Calculated properties

We ran DFT-r2SCAN on Ni4Cu3 (space group R3) (on the lattice of Pt4Cu3) and found that its electronic DOS in a window of about ±0.2 eV centered on the Fermi energy is 0.938 states/eV per atom, its near-E<sub>F</sub> spin polarization is -62.21 % and its max. atomic spin moment m<sub>s</sub> is 0.725 Bohr magnetons.
When Al2PdV (space group P4/mmm, no. 123) is calculated with DFT-HSE06, the electronic DOS in a window of about ±0.2 eV centered on the Fermi energy is 0.529 states/eV per atom, the avg. Fermi velocity v<sub>F</sub> is 4.196 10⁵ m/s, the Hill shear modulus is 64.66 GPa, the Hill-averaged Young's modulus is 171.0 GPa, the C<sub>11</sub> is 233.1 GPa and the C<sub>12</sub> is 138.5 GPa.
We ran vdW-DF on D03 Mg<sub>3</sub>La and found that its electronic DOS in a window of about ±0.2 eV centered on the Fermi energy is 0.518 states/eV per atom and its avg. Fermi velocity v<sub>F</sub> is 5.478 10⁵ m/s.
We ran DFT-PBEsol on B2 RuAl (space group Pm-3m) (-1.2% uniaxial strain along [001]) and found that its electronic DOS in a window of about ±0.2 eV centered on the Fermi energy is 0.772 states/eV per atom, its avg. Fermi velocity v<sub>F</sub> is 5.695 10⁵ m/s, its unscreened plasma energy averaged over polarisation directions is 7.942 eV, its in-plane Drude plasma frequency is 7.919 eV, its free-carrier plasma energy in the c direction is 7.989 eV and its (ρλ)_avg over directions is 5.462 10⁻¹⁶ Ω m².
We ran DFT (LDA) on Ca2Os2Ge2C (space group C2/m) (+3.6% shear strain between [010] and [001]) and found that its electronic DOS in a window of about ±0.2 eV centered on the Fermi energy is 0.347 states/eV per atom.
We ran PBEsol+SOC on the V-W-Rh-Pt compound VWRhPt (space group Pmmm) (shear strain of +1.5% between the [100] and [001] directions) and found that its electronic DOS in a window of about ±0.2 eV centered on the Fermi energy is 0.571 states/eV per atom and its avg. Fermi velocity v<sub>F</sub> is 5.465 10⁵ m/s.
When ordered GaSbSe$_{0.5}$S$_{0.5}$Te$_2$ (space group No. 10) is calculated with MGGAC (remark: doubtful), the electronic DOS in a window of about ±0.2 eV centered on the Fermi energy is 0.354 states/eV per atom.
When Ta<sub>2</sub>AlC MAX phase (space group P6<sub>3</sub>/mmc) (-3% (11-20) biaxial strain, out-of-plane dimension fixed) is calculated with DFT (LDA), the electronic DOS in a window of about ±0.2 eV centered on the Fermi energy is 0.308 states/eV per atom.
We ran LDA (VWN) on the V-Mo-Rh compound V<sub>6</sub>MoRh (space group Cmmm) and found that its electronic DOS in a window of about ±0.2 eV centered on the Fermi energy is 0.827 states/eV per atom.
When Zr2TiTe6 (space group R-3) is calculated with r2SCAN+rVV10, the electronic DOS in a window of about ±0.2 eV centered on the Fermi energy is 0.332 states/eV per atom.
When Fe2Pd3Zn (space group P4/mmm) is calculated with DFT-r2SCAN, the electronic DOS in a window of about ±0.2 eV centered on the Fermi energy is 0.501 states/eV per atom, the near-E<sub>F</sub> spin polarization is -55.34 % and the max. atomic spin moment m<sub>s</sub> is 3.324 Bohr magnetons.
When Ta7Ir (space group I4/mmm) is calculated with WC, the electronic DOS in a window of about ±0.2 eV centered on the Fermi energy is 0.692 states/eV per atom.